Computed values

ZrHfZn4 (#216), using the ZrTiZn4 cell parameters by DFT (PBEsol) => lowest zone-center optical phonon frequency (negative if imaginary) 110.8 cm-1